* InI (space group Cmcm), (010) surface, 18.7 Å film: DFT (PBEsol) ionisation energy 4.57 eV
* GeSSe (space group Cc, monoclinic): DFT (PBE) calculated maximum gap around the Fermi energy 1.991 eV, calculated occupied-unoccupied gap 1.991 eV